Simulation summary

CdI2-type hafnium disulfide, Ta substitutional on Hf | r2SCAN+rVV10 with HSE06 band edges (remark: this method missed its lab check) | highest thermodynamically stable charge state: 1 e | lowest stable charge state: -1 e
bare Cu(111) surface relative to amorphous HfO2 with 6.7 OH nm⁻², initial uptake of (cyclopentadienyl)tris(dimethylamido)hafnium after the inhibitor butylphosphonic acid (100 Pa; a full layer wherever it stays), precursor partial pressure 10 Pa | transition-state theory on rev-vdW-DF2//r2SCAN+rVV10 (no better than guessing on published processes) (remark: this method missed its lab check on sticking probabilities; first steps on ideal surfaces, not a film's selectivity; one patch of a glass that a learned potential made; the limits are for a further step that takes 1 s or no time; this approach missed its lab check on selectivity; uptake on Cu(111) is rough; uptake on HfO2 is rough) | lower bound on the uptake rate on Cu(111) relative to that on HfO2 at 150 °C, as log10: -39.2 | lower bound on the uptake rate on Cu(111) relative to that on HfO2 at 250 °C, as log10: -30.9 | lower bound on the uptake rate on Cu(111) relative to that on HfO2 at 350 °C, as log10: -25.2 | log10(uptake rate on Cu(111) / uptake rate on HfO2) at 150 °C, upper limit: -2.1 | log10(uptake rate on Cu(111) / uptake rate on HfO2) at 250 °C, upper limit: -0.9 | log10(uptake rate on Cu(111) / uptake rate on HfO2) at 350 °C, upper limit: -0.1
Te_Se in free-standing monolayer 1T-SnSe2 | r2SCAN+rVV10 (remark: one charge is never the lowest in HSE06 (negative U); such values missed their lab check) | (1+/2+) CTL above the VBM: -0.30 eV | (1+/2+) CTL below the CBM: 1.41 eV | ε(+2/+1) − E_vac: -6.64 eV | (0/1+) CTL above the VBM: -0.16 eV | (0/1+) CTL below the CBM: 1.27 eV | ε(+1/0) − E_vac: -6.50 eV
gas-phase reaction Ge2H6 → GeH3 + GeH3 | a collision-limit estimate on ωB97M-V//PBE0-D3(BJ) (remark: not checked against measurements) | maximum possible log10 k∞ at 200 °C, k∞ in s⁻¹: -13.2 | maximum possible log10 k∞ at 300 °C, k∞ in s⁻¹: -7.9 | maximum possible log10 k∞ at 400 °C, k∞ in s⁻¹: -4.1
gas-phase ion-pair formation e⁻ + AlMe2(dmp) → AlMe2⁻ + dmp⁺ (rearranged) + e⁻, dmp: 3-dimethylaminopropyl | PBE0-D3(BJ)//ωB97X-D3(BJ) (remark: not checked against measurements) | thermochemical threshold at 0 K: 8.45 eV
zinc-blende Si0.5Ge0.5 (F-43m), O interstitial defect complexed with a H interstitial defect, an ordered alloy, charge +1, C1 symmetry, local vibrational mode: the 2nd highest of 5 found about its light atoms, a bend or wag of H across its bond to O | r²SCAN (remark: further local modes may be missing) | vibrational frequency in the harmonic approximation: 1131 cm⁻¹ | harmonic wavenumber for a supercell of 64 lattice sites with single-k-point sampling: 1122 cm⁻¹ | harmonic wavenumber after ¹⁶O → ¹⁸O isotopic substitution of the defect's oxygen: 1127 cm⁻¹
a free-standing (11-20) film of 8 cation layers cut from wurtzite (P63mc) AlN, bare | r2SCAN on r2SCAN+rVV10 geometries (remark: not checked against measurements) | γ_surf (mean of both faces): 2.54 J m⁻² | ΔE vs. bulk WZ (P63mc): 529.6 meV per cation | vacuum-level difference ΔE_vac between the two sides (absolute value): 0.01 eV
(010) 180° domain wall in orthorhombic Pca21 Hf0.5Zr0.5O2, with the tetragonal pattern reversed and the polar layers in register, which is locally Pbca, cations ordered in planes that alternate along c, at -2% biaxial strain across the polar axis | r2SCAN+rVV10 (remark: not checked against measurements) | calculated bandgap energy (of a single domain, on the supercell's k-mesh): 4.52 eV | calculated bandgap energy (with the walls, on the supercell's k-mesh): 4.50 eV | valence-band edge shift with respect to the single domain: -0.01 eV | conduction band minimum relative to that of a single domain: -0.03 eV
a shorted capacitor of tetragonal (P4mm) BaTiO3 (001) between RuO2-ended SrRuO3(001) electrodes, 17 cation planes thick, ending in BaO, at -3% biaxial strain, cubic perovskite SrRuO3 strained to fit the film, abrupt single-domain model | HSE06 band edges on the r2SCAN+rVV10 line-up (remark: this method missed its lab check; sensitive to the k-mesh; sensitive to spin; carriers spilled into the film in r2SCAN+rVV10, so barriers and fields reflect a pinned band edge, not the interface) | EC − EF at the interface that the polarisation points away from: 1.73 eV | EC − EF at the interface that the polarisation points towards: 0.29 eV | φBp at the interface where P points from the electrode into the film: 1.70 eV | Φp (P pointing toward the interface): 3.14 eV
zinc-blende aluminum arsenide, Ta substitutional on Al, neutral charge state, spin moment 2 μB, defect density 1×10²⁰ cm⁻³ | HSE06 (partly with r2SCAN force constants) + T-matrix and Boltzmann transport (remark: the same calculation in r2SCAN missed its lab check; leaves out scattering by the defect's spin or reorientation) | average phonon-defect relaxation rate 1/τ at 0.5 THz, force-constant change only: 0.014 ns⁻¹ | average phonon-defect relaxation rate 1/τ at 1 THz, force-constant change only: 0.26 ns⁻¹ | average phonon-defect relaxation rate 1/τ at 1.5 THz, force-constant change only: 1.6 ns⁻¹ | average phonon-defect relaxation rate 1/τ at 2 THz, force-constant change only: 8.5 ns⁻¹ | average phonon-defect relaxation rate 1/τ at 3 THz, force-constant change only: 51 ns⁻¹ | average phonon-defect relaxation rate 1/τ at 4 THz, force-constant change only: 28 ns⁻¹
surface-fluorinated β-Ga2O3(010), 11.6 F nm⁻², reaction Ga* + 3 F* + Hdmae(g) → Ga vacancy + GaF2(dmae)(g) + HF(g) (dmae = 2-dimethylaminoethoxide) at a top Ga atom (originally bonded to 3 F and 2 O), cell area 1.37 nm² | r2SCAN+rVV10 (remark: this method missed its lab check on which materials etch; the surface is metastable, as it has a lower form) | net reaction energy per atom removed: 3.87 eV
Al(NMe2)3 adsorbed on amorphous SiO2 with 4.1 OH per nm², molecular adsorbate, areal density 0.69 nm⁻² | r2SCAN+rVV10 (remark: this method missed its lab check; one small patch, and a learned potential made the glass; counts from the monomer, though the vapour can be largely dimers; the surface is metastable, as it has a lower form; at best metastable, as a reacted form is lower in r2SCAN+rVV10) | binding energy to the surface (negative if bound): -1.58 eV
copper (Cu) (Fm-3m), Cu-vacancy-assisted migration of Cu-site Nb, path: the lowest for long-range travel | PBEsol (remark: a rival form or path lies close; this method missed its lab check) | migration energy Em at ΔV/V0 = -1.5% (hydrostatic): 0.757 eV | migration energy Em at ΔV/V0 = +1.5% (hydrostatic): 0.691 eV | migration energy at -2% biaxial strain in the (111) plane for the most favorable orientation: 0.784 eV | migration energy at +2% biaxial strain in the (111) plane for the most favorable orientation: 0.686 eV | migration energy at -1% strain under uniaxial stress along [100], most favorable orientation: 0.693 eV | migration energy at +1% strain under uniaxial stress along [100], most favorable orientation: 0.683 eV
2H-tungsten disulfide, W monovacancy complexed with a C substitutional on S, 2H polytype, at the measured lattice, charge 0, atom: S with 1 C at 1.80 Å and 2 W at 2.44 to 2.49 Å, 1.6 Å from the defect | PBEsol ΔSCF on r2SCAN geometries (remark: such values missed their lab check, which had only other elements) | binding-energy shift of the S 2p photoemission peak from its position in the defect-free material: 0.97 eV
wurtzite gallium nitride, Sb substitutional on Ga, charge +1, spin 1/2, about C3v symmetry, nucleus: Ga with 4 N at 1.95 Å, 3.05 Å from the atom with the most spin | HSE06 (remark: the isotropic part lacks core polarization) | ⁶⁹Ga principal hyperfine coupling constant (smallest in magnitude): -6.30 MHz | ⁶⁹Ga A-tensor eigenvalue of intermediate magnitude: -7.44 MHz | principal value of A(⁶⁹Ga) with the greatest magnitude: -7.44 MHz
Ba-substituted perovskite SrTiO3 (1 Ba on Sr sites per 4 formula units), (001) film at -2% biaxial strain, space group Cmm2 | r2SCAN+rVV10 (remark: not checked against measurements; for one orientation of the dopants; its symmetry isn't settled) | maximum displacement of oxygen atoms from their ideal sites: 0.05 Å